With r2SCAN, we obtain for an O atom (bonded to 1 In, 1 Ga and 1 Zn; 2.98 Å from the defect) at an O vacancy holding one H (charge -1; as H on metal; the missing O was bonded to 1 In, 2 Ga and 1 Zn; nearest metals Zn at 1.8 Å, Ga at 2.2 Å, Ga at 2.4 Å, In at 2.5 Å and Ga at 2.9 Å) in amorphous InGaZnO4 (remark: such values missed their lab check; a learned potential made the glass; it may ionize in a larger cell; metals trap two of the electrons, and in HSE06 such forms are almost never as stable as charge +1; includes a lasting rearrangement of the glass) a ¹⁷O NMR quadrupolar coupling parameter C_Q of 5.16 MHz and an EFG asymmetry parameter η of 0.51.